First-principles data

Q: What does HSE06 give for Sb substituting for P in a sheet of YPSe4 (1 in 6)?
A: The electron affinity is 4.38 eV.

Q: What does r²SCAN give for the neutral H interstitial in Y3PdIn2Al3 (#157) (periodic cell with 27 atoms)?
A: The largest shift of a host atom is 0.104 Å.

Q: What does PBEsol give for neutral Ge on the Ir site (site 1 of 3) in La2Ir4ZnGe3 (#115) (periodic cell with 30 atoms)?
A: The density of states within about 0.4 eV of the Fermi level is 0.572 states/eV per atom.

Q: What does PBEsol give for a Si dopant on a P site in FePS (#14) (dopant: Si, 25%) (remark: doubtful: the moment doesn't fit the electron count, so bands are partly filled on this k-mesh)?
A: The net spin moment of the cell is 0.572 μB and the largest spin moment on one atom is 0.187 μB.

Q: What does HSE06 give for neutral As on the B site (site 1 of 5) in Ga3B5N4As4 (#8) (relative to the pure elements, supercell of 32 atoms) (remark: doubtful: it includes the strain energy of another functional's geometry)?
A: The defect formation energy is 3.48 eV.

Q: What does HSE06 give for a (100)-oriented VCr2Mn surface (#139) (4.0 Å thick film)?
A: The work function is 4.72 eV.

Task: estimate the HSE06 result for a (11-20)-oriented CdZn2S3 surface (#160) (5.8 Å thick film).
Answer: calculated band gap 3.35 eV

Q: What does r2SCAN+rVV10 give for a neutral Sr vacancy in SrH2S2 (#164) (periodic cell with 45 atoms) (remark: doubtful: the result may have an error that comes from the set-up or the analysis)?
A: The largest spin moment on one atom is 0.064 μB.

Task: estimate the PBEsol result for a neutral S vacancy (site 2 of 3) in CdZn3S3Se (Pmm2) (32-atom cell, from the pure elements).
Answer: defect formation energy 2.81 eV

Task: estimate the SG4 result for a (010)-oriented Zn2SeTe surface (#8) (10.4 Å thick film) (remark: doubtful: it includes the strain energy of another functional's geometry).
Answer: surface energy 0.30 J/m²

Task: estimate the r²SCAN result for a (11-20)-oriented Hf4AuZnC2 surface (#187) (8.1 Å thick film).
Answer: mean distance to the nearest neighbour 2.315 Å, distance between the film's outermost nuclei 7.024 Å and shortest distance between two atoms 2.141 Å

Task: estimate the HSE06 result for a (001)-oriented Hf5Ru6Sn surface (#71) (20.4 Å thick film).
Answer: calculated band gap 0.00 eV

Task: estimate the AM05 result for Ta4Nb2Si2C7P (#156) (far configuration).
Answer: density of states within about 0.4 eV of the Fermi level 0.426 states/eV per atom

Q: What does PBEsol give for a (100)-oriented AgCuAl2Te4 surface (#121) (12.1 Å thick film)?
A: The ionization potential is 5.04 eV.

Task: estimate the PBEsol result for Au substituting for Mg in MgCdSSe (P4/mmm) (1 in 8).
Answer: lattice constant a 3.871 Å, lattice constant c 5.424 Å, mean distance from the doped site to its 6 nearest neighbours 2.713 Å and change in volume per atom 0.829 %

Task: estimate the r²SCAN result for an As dopant on a P site in Cu2PS4 (#121) (substitution level 1/8).
Answer: density of states within about 0.4 eV of the Fermi level 0.698 states/eV per atom

Q: What does HSE06 give for Cu3PS4 (#215)?
A: The density of states within about 0.4 eV of the Fermi level is 0.014 states/eV per atom.

Q: What does r²SCAN give for NiAuSn4 (P4/mmm)?
A: The energy of formation is -0.06 eV per atom.

Task: estimate the r2SCAN+D3(BJ) result for a two-dimensional crystal of RhGaSe3 (#11) (2-layer).
Answer: electron affinity 4.71 eV

Q: What does r²SCAN give for the (100) surface of Ag4ZnIn2 (C2/m) (11.9 Å film)?
A: The surface energy is 0.77 J/m².

Task: estimate the LDA result for a (11-20)-oriented CaAuAs surface (#186) (8.8 Å thick film) (remark: doubtful: it includes the strain energy of another functional's geometry).
Answer: surface energy 1.00 J/m²

Q: What does HSE06 give for a Hf dopant on a Mo site (site 1 of 5) in TaWMo5 (#107) (substitution level 1/25)?
A: The substitution energy is 1.13 eV.

Q: What does r2SCAN+rVV10 give for N substituting for O (site 3 of 3) in Mg3Pb3P2TeO14 (P321) (1 in 28)?
A: The substitution energy is 5.06 eV.

Task: estimate the sX-LDA result for a (11-20)-oriented Rb2LiAlF6 surface (#164) (8.8 Å thick film).
Answer: calculated band gap 7.84 eV